{"formula": "LiCdInSe3", "sg": "P21", "xc": "r2SCAN+rVV10", "compression modulus [GPa]": 40}
{"formula": "Pr4Rh3Cu intermetallic", "sg": "Pmm2, #25", "xc": "r2SCAN+rVV10", "average energy of a set of vacancies [eV]": 1.58}